First-principles data

Mg2LuAg (F-43m) / MS0 / average DOS within approximately ±0.2 eV of the Fermi level 0.586 states/eV per atom / mean carrier speed at the Fermi energy 5.155 10⁵ m/s
CrFe4Pd (F-43m) / mBEEF / average DOS within approximately ±0.2 eV of the Fermi level 0.684 states/eV per atom / spin polarisation of the electronic states near the Fermi level -42.93 % / maximum site-projected spin moment 3.541 μ_B
hexagonal CaNi3Zn2 (P6/mmm), constrained to the CaNi3Al2 lattice / DFT-LDA / average DOS within approximately ±0.2 eV of the Fermi level 0.492 states/eV per atom / maximum site-projected spin moment 0.000 μ_B
Ir2MnAl (P4/mmm) / BLYP / average DOS within approximately ±0.2 eV of the Fermi level 0.649 states/eV per atom / mean carrier speed at the Fermi energy 2.885 10⁵ m/s / spin polarisation of the electronic states near the Fermi level 84.30 % / maximum site-projected spin moment 3.597 μ_B
orthorhombic ScSn (Cmcm) / r²SCAN / average DOS within approximately ±0.2 eV of the Fermi level 0.548 states/eV per atom / mean carrier speed at the Fermi energy 4.534 10⁵ m/s / orientationally averaged unscreened plasma frequency 3.670 eV / direction-averaged resistivity scaling figure of merit (ρ_0λ) 17.84 10⁻¹⁶ Ω m²
tetragonal Ru2CuAl (P4/mmm) / r²SCAN / average DOS within approximately ±0.2 eV of the Fermi level 0.766 states/eV per atom / mean carrier speed at the Fermi energy 3.971 10⁵ m/s / Voigt–Reuss–Hill shear modulus 111.6 GPa / E_VRH 288.5 GPa / c11 428.6 GPa / c12 75.36 GPa
tetragonal Ba2TaSnO6 (P4/mmm) / DFT-LDA / average DOS within approximately ±0.2 eV of the Fermi level 0.103 states/eV per atom
orthorhombic BaSnZnSb2 (Cmc21), pressure: 2 GPa / r²SCAN / average DOS within approximately ±0.2 eV of the Fermi level 0.103 states/eV per atom